First-principles data

According to r2SCAN+rVV10, La1 O1 Te2 (No. 63) has a formation energy of -2.0 eV per atom. According to r2SCAN meta-GGA, Ca3 Cu2 Mg2 Sb4 (No. 164) has a formation energy of -0.8 eV per atom. At the r2SCAN meta-GGA level, Li2MgGa (R-3m) shows a formation energy of -0.2 eV per atom. At the r2SCAN meta-GGA level, Nb2TcSe (P4/nmm) shows a formation energy of -0.5 eV per atom. At the r2SCAN meta-GGA level, Ga1 Pt7 (No. 225) shows a formation energy of -0.2 eV per atom. At the r2SCAN meta-GGA level, As1 Ca2 F3 (No. 17) shows a formation energy of -3.3 eV per atom. According to r2SCAN meta-GGA, Ag1 Hf3 (No. 221) has a formation energy of 0.1 eV per atom. According to r2SCAN meta-GGA, baria (No. 129) has a formation energy of -2.6 eV per atom. Experimentally, BaO (cubic, Fm-3m) has a formation enthalpy of -558.1 kJ/mol (293 K). At the r2SCAN meta-GGA level, Sc4Ti3O12 (P-1) shows a formation energy of -3.6 eV per atom. According to HSE06+D3, bismuth monoselenide (No. 166) has a formation energy of 0.0 eV per atom. In the lab, BiSe (P-3m1) shows a formation enthalpy of -46.1 kJ/mol (298.15 K). At the r2SCAN meta-GGA level, O4 Ti1 W1 (No. 11) shows a formation energy of -2.6 eV per atom. At the r2SCAN+rVV10 level, As2 Ge3 Hg1 Si4 (No. 5) shows a formation energy of 0.0 eV per atom. According to r2SCAN meta-GGA, Be1 Co2 N2 (No. 6) has a formation energy of 0.0 eV per atom. According to r2SCAN meta-GGA, Mg5 Sr1 (No. 191) has a formation energy of -0.1 eV per atom. According to r2SCAN+U, Ba3 Hf1 Se9 Ta2 (No. 194) has a formation energy of -1.6 eV per atom. At the r2SCAN+rVV10 level, SnBiPS (Pmn21) shows a formation energy of -0.2 eV per atom. At the r2SCAN+U level, Ni3 O8 Rb2 Sb1 (No. 2) shows a formation energy of -1.4 eV per atom. According to r2SCAN meta-GGA, Po2 Ru1 (No. 205) has a formation energy of 0.0 eV per atom. According to r2SCAN meta-GGA, Ni2Be3Si (R-3m) has a formation energy of -0.4 eV per atom. According to r2SCAN meta-GGA, Li7 Nb8 O24 (No. 1) has a formation energy of -2.7 eV per atom. According to revTPSS, L12 Fe₃Ni has a formation energy of 0.1 eV per atom. At the r2SCAN meta-GGA level, ZnGa2GeAs4 (I-42m) shows a formation energy of -0.3 eV per atom. According to r2SCAN+rVV10, Cu1 In2 K2 Pr3 S6 Se1 (No. 156) has a formation energy of -1.6 eV per atom. At the HSE06 hybrid DFT level, scandium orthoniobate (No. 4) shows a formation energy of -3.2 eV per atom.